Computed values

compound	symmetry	system	theory	remark	result
CH3CH2CH3* → CH3CH2CH2* + H* on N/Ti-terminated TiN(100)	-	-	r2SCAN+rVV10//rev-vdW-DF2	not checked against measurements	surface reaction energy ΔE, each adsorbate in its own cell 0.85 eV
In-Ga-Zn oxide (amorphous, 3:1:1 metal atomic ratio)	-	O atom (bonded to 1 In, 1 Ga and 2 Zn; 2.85 Å from the defect) at an O vacancy (charge 0; the missing O was bonded to 3 In and 1 Ga; nearest metals Ga at 1.6 Å, In at 1.8 Å, In at 2.4 Å, In at 2.7 Å and In at 3.4 Å)	HSE06 on r2SCAN geometries	such values missed their lab check; a learned potential made the glass	¹⁷O quadrupole coupling C_Q (eQV_zz/h) -2.54 MHz
amorphous In-Ga oxide (In:Ga = 1:1)	-	Ga atom (bonded to 5 O; 3.74 Å from the defect) at an O vacancy holding one H (charge -1; as H on metal; the missing O was bonded to 3 In and 1 Ga; nearest metals Ga at 1.7 Å, In at 1.8 Å, In at 2.5 Å, Ga at 3.6 Å and Ga at 3.7 Å)	r2SCAN	such values missed their lab check; a learned potential made the glass; metals trap two of the electrons, and in HSE06 such forms are almost never as stable as charge +1	⁷¹Ga C_Q 12.7 MHz; quadrupolar asymmetry parameter η_Q 0.57
reaction of the F⁻ anion with GeH3–SnH3 (model compound for GeSn) that cleaves the Ge–Sn linkage in water	-	adduct-free direct pathway, 1 M etchant, 3 added explicit waters	ωB97M-V/SMD//B3LYP-D4	this method missed its lab check	ΔE_elec of the reactant complex vs. separated reactants -21.7 kJ/mol; electronic energy of the first transition state relative to the separated reactants (Ge-F forms, Ge-O forms and Ge-Sn breaks) 62.0 kJ/mol; electronic energy of the intermediate (bond cleaved, new group on the center) relative to the separated reactants 44.5 kJ/mol; electronic energy of TS2 (H transfer) relative to the separated reactants 109.0 kJ/mol; electronic energy of the exit-channel complex relative to the separated-reactant asymptote 26.8 kJ/mol
the reaction cyclo[CH2CH2CHCHCH2CHCHCH]* → cyclo[CH2CHCHCH2CHCHCHCH]* + H* on Cu(111)	-	-	optB88-vdW//rev-vdW-DF2	the same calculation in rev-vdW-DF2 missed its lab check	E_a from the adsorbed reactant 0.99 eV
gas-phase reaction InMe2(OiPr) + H2O → InMe(OH)(OiPr) + CH4	-	-	PBE0-D3(BJ)	not checked against measurements; the barrier from the reactants' complex may be much higher	apparent enthalpy barrier of the single step at 298 K, relative to infinitely separated reactants 51.5 kJ/mol; entropy of the transition state relative to the separated reactants at 298 K and 1 bar, single step -156 J/(mol K)
gas-phase dissociative ionization e⁻ + SnH2Ph → SnHPh + H⁺ + 2 e⁻	-	-	B2GP-PLYP-D3(BJ)//ωB97X-D3(BJ)	not checked against measurements	reaction threshold energy from thermochemistry at 0 K 15.36 eV
WC	P-6m2	interstitial Mn	RPBE on r2SCAN geometries	not checked against measurements	dissolution energy of Mn, referenced to bulk Mn 6.46 eV
CHCHCHCHC* → CCHCHCHC* + H* on Ru(0001)	-	-	r2SCAN+rVV10//rev-vdW-DF2	the same calculation in rev-vdW-DF2 missed its lab check	E_a from the adsorbed reactant 0.15 eV
N on O's site in amorphous In-Zn oxide (In:Zn = 2:1)	-	at an O site originally bonded to Zn at 2.09 Å, In at 2.15 Å, In at 2.17 Å, In at 2.21 Å	r2SCAN	a learned potential made the glass; not checked against measurements, and a related check on crystals missed; a single hole may be bound too weakly; one site in one model; in a larger cell the conduction band may take its electrons	(0/-) charge transition level below the CBM 0.03 eV; (0/-) charge transition level above the VBM 0.68 eV
InP (F-43m) with Si on 1.56% of the In sites (3.1×10²⁰ cm⁻³)	-	periodic array of neutral dopants, at the undoped r2SCAN+rVV10 lattice, no spin-orbit coupling	LAK on r2SCAN geometries	the same calculation in HSE06 missed its lab check	computed Δ(E_C − E_V) on doping for the host-like band edges -0.069 eV
HBr-adsorbed rutile TiO2(110) (surface density 2.6 HBr nm⁻², no preadsorbed species)	-	removal of one surface atom as H2O(g), 1.15 nm^2 surface supercell	HSE06//r2SCAN+rVV10	not checked against measurements; an upper bound; sensitive to the slab's thickness	E_rem, lowest value among the sites found, any ligands sourced from the surface 1.93 eV